First-principles data

PBEsol on HSE06 geometries predicts that the O vacancy next to a Mg substitutional on Zr in monoclinic ZrO₂ (charge -1, spin 1/2, on the O site with 3 Zr at a mean 2.09 Å, about C1 symmetry, nucleus: Zr with 6 O at 2.05 to 2.26 Å, 3.43 Å from the atom with the most spin) (remark: hardly checked against measurements for such a metal; the orbital term is left out, and may be large; the isotropic part lacks core polarization) has an anisotropic component (A∥ − A_iso)/2 of the ⁹¹Zr hyperfine tensor of -11.9 MHz.
RPBE predicts that Zn6 cluster adsorbed on clean RuAl(110) (most stable configuration found, no reaction with the surface) (remark: the same calculation in r2SCAN+rVV10 missed its lab check; a larger cell may hold a lower, longer shape) has a binding energy per atom relative to isolated adatoms (positive = bound) of 0.10 eV, an energy to remove one atom from the cluster as an isolated adatom of 0.20 eV, an energy per atom above the bulk-metal reference of -0.53 eV, an E_b = (E_slab + n E_atom − E_cluster/slab)/n of 1.27 eV, an energy required to break up into separate 4- and 2-atom clusters on the surface of 0.29 eV and an energy required to break up into separate 3- and 3-atom clusters on the surface of -0.20 eV.